Computed values

DFT-PBEsol gives the (100) surface of Nb3Ga2 (P4/mbm) (3.5 Å film) a density of states within about 0.2 eV of the Fermi level of 1.026 states/eV per atom.